When tungsten replacing hafnium next to lanthanum replacing hafnium in baddeleyite-type hafnium oxide (in its lowest form at each charge) is calculated with r²SCAN (remark: not checked against measurements), the relaxation volume (charge 0) is 8.9 Å³.